gaseous TaF4(NHtBu)⁺, doublet, cation of: (tert-butylamido)tetrafluorotantalum / ωB97X-D3(BJ) (remark: the ion is at best metastable) / largest F-Ta-N angle 135 degrees